Calculated properties

Calculations on NbVMoO8 (space group Cm) with DFT-HSE06 (remark: doubtful: the cell and its end members may not have kept one structure) yield an energy of mixing from V2MoO8 and Nb2MoO8 in the Cm structure of 14.22 meV/atom.